DFT results

Compound; Symmetry; System; Functional; Remark; Result; lab value
GaBN2; P3m1; -1% biaxial strain in the (0001) plane; HSE06; -; theoretical band gap 4.71 eV; -
NiTa₂O₆; P4̄2₁m; -; PBEsol; doubtful; mean electron mass 5.74 m_e; -
VS₃; Cmcm; on the lattice of NbS3; r2SCAN; -; net moment 0.25 μB/atom; -
CdBr2; -; sheet, +2% uniaxial strain in its plane, at right angles to a shortest lattice vector; BLYP; -; lowest optical phonon at the zone centre (negative if imaginary) 61.07 cm⁻¹; -
NiCu₅Sn₂; Pmm2; -; SevenNet-l3i5 (machine-learned potential); -; lowest optical phonon at the zone centre (negative if imaginary) 73.11 cm⁻¹; -
Mg2Cd2ZnTe5; Cm; -; WC; -; theoretical smallest direct gap 1.316 eV; -
Fe2Co5Ni; I4/mmm; -3% uniaxial strain along [001]; LDA; -; "energy relative to the unstrained cell 4.444 meV/atom; uniaxial stress, positive in tension -4.535 GPa"; -
Mo3Cr2; P4/mmm; -; r2SCAN; -; "lattice constant a 3.036 Å; lattice constant c 15.17 Å; density 9.309 g/cm³; mean distance to the nearest neighbour 2.620 Å; shortest distance from Mo to its first shell of neighbours 2.611 Å; longest distance from Mo to its first shell of neighbours 3.247 Å"; -
ScPS₄; P1̄; -; GLLB-SC; -; hole mass (harmonic mean over directions) 1.299 m_e; -
La2Ni2Au; Cmmm; -0.8% biaxial strain in the (001) plane; r2SCAN; -; "longest distance from Au to its first shell of neighbours 2.740 Å; strain normal to the (001) plane 0.887 %"; -
ScMnNS; P4/mmm; -; PBEsol+DMFT; -; "largest lasting moment of a d shell in the paramagnet 4.105 μB; largest instantaneous moment of a d shell 4.190 μB"; -
ordered Al₀.₅Ga₀.₅P₀.₇₅As₀.₂₅; P3m1; -; PBEsol; -; energy of formation -0.45 eV/atom; -
MnAl₆Si₂; P6̄2m; -; LDA; -; density of states within about 0.2 eV of the Fermi level 0.327 states/eV per atom; -
FeCo2Ni; I-4m2; -; EAM (force field); -; volume 11.2 Å³/atom; -
ordered Zn₀.₅Hg₀.₅S₀.₂₅Se₀.₇₅; P3m1; +2.4% biaxial strain in the (0001) plane; GAM; -; volume 28.5 Å³/atom; -
Rb₂ZnGeSe₄; P4/nbm; -; SevenNet-0 (machine-learned potential); -; energy of formation -0.83 eV/atom; -
IrCo₃Ag₃Cu; P4̄m2; -; PBEsol; -; "lattice constant a 3.852 Å; lattice constant c 7.217 Å; density 11.73 g/cm³; mean distance to the nearest neighbour 2.596 Å"; -
BiSbTe₃; -; two-dimensional crystal, +4% uniaxial strain along a shortest lattice vector, other dimensions held; PBEsol; -; ionization energy 5.21 eV; -
ordered Hf₀.₅Zr₀.₅CuGa; P3̄m1; -; PBEsol; doubtful: the cells may differ in a second way, such as a distortion that only some of them made, so their differences needn't come from the stated change; energy relative to the P-6m2 order with 50% unlike pairs -2.278 meV/atom; -
Hf2Zr4MnSn2; Amm2; -; WC; -; density of states within about 0.2 eV of the Fermi level 1.003 states/eV per atom; -
Cu2MnGeS4; I-42m; +2% biaxial strain in the (001) plane, other dimensions held; HSE06; -; theoretical band gap 1.61 eV; unstrained Cu2MnGeS4 (Pmn21): band gap = 1.9 eV
InAlO₃; R3c; -; HSEsol; -; theoretical band gap 4.03 eV; -
Pb₆CdS₇; I4/mmm; -1% biaxial strain in the (001) plane; PET-OMAD-S (machine-learned potential); -; "energy relative to the unstrained cell 2.212 meV/atom; mean in-plane stress, positive in tension -1.454 GPa"; -
cubic Laves phase NbCr₂; -; -; r2SCAN; -; density of states within about 0.2 eV of the Fermi level 1.015 states/eV per atom; -